r2SCAN run on AgHg2AlS4 (space group I-42m, no. 121), (100) surface, 8.6 Å film finished: surface energy γ = 0.4 J/m²
PBEsol+DMFT run on VFe4Al3 (space group P4/mmm), Pt substituting for Fe (14-fold site), 1 in 16 finished: maximum dynamically screened moment of a d shell in the paramagnetic state = 0.574 μB, max. instantaneous d moment = 1.799 μB
PBEsol run on ScPSe (space group P4/nmm), As substituting for P, 25% As finished: change in cell volume per atom = 2.044 %
r2SCAN run on BaCuBiTe3 (space group P2_1/m, no. 11), (010) surface, 4.4 Å film finished: calculated bandgap energy = 1.3 eV
HSEsol run on tetragonal spinel ZnV2O4, substitutional Co impurity at the Zn site, 1 in 4 (remark: not the ground state) finished: total magnetic moment per cell = 19 μB, largest local spin magnetic moment μ_spin = 2.613 μB
PET-OMAD-S (machine-learned potential) run on La3ScZn4 (space group P4/mmm, no. 123), substitutional Zr impurity at the Sc site, 1 in 4 finished: energy of substitution = 0.3 eV
r2SCAN0+SOC run on InAl2P2Sb (space group Cm, no. 8) finished: calculated maximum bandgap in the neighbourhood of the Fermi energy = 2.430 eV, calculated E_LUMO − E_HOMO = 2.430 eV
PET-OMat-S (machine-learned potential) run on In2Ga4As5Sb (space group C2, no. 5), substitutional P impurity at the As site (site 1 of 3), 1 in 10 finished: energy of substitution = 0.0 eV
MACE-MPA-0 (machine-learned potential) run on K2Sr2Ge2O7 (space group P-3, no. 147) finished: heat of formation = -2.1 eV/atom
PBEsol run on Pd8Au (space group I4/mmm, no. 139), (100) surface, 8.3 Å film finished: surface energy γ = 2.0 J/m²
PBEsol run on CaPd4Ga2Al (space group R-3m), neutral Ga vacancy, 32-atom cell (remark: doubtful) finished: DOS near EF (about ±0.4 eV) = 0.411 states/eV per atom
PBEsol run on CdZnO2 (space group I-42d, no. 122), neutral Zn vacancy defect, 32-atom cell, from the pure elements finished: defect formation enthalpy ΔHf = 5.8 eV
PBEsol+SOC run on L12 PtNi3, (111) surface, 4.2 Å film finished: vacuum work function = 5.3 eV
HSE06 run on MgRu2Sn2 (space group P4/mbm, no. 127), (100) surface, 3.7 Å film (remark: doubtful: it includes the strain energy of another functional's geometry) finished: surface energy γ = 1.8 J/m²
rev-vdW-DF2 run on SrAg2GaSn (space group Imm2, no. 44), neutral antisite Ag on the Ga sublattice, 25-atom cell, from the pure elements (remark: doubtful: it includes the strain energy of another functional's geometry) finished: defect formation enthalpy ΔHf = 0.6 eV
PET-OMAD-S (machine-learned potential) run on Ta3Mo (space group Pmma, no. 51) finished: heat of formation = -0.1 eV/atom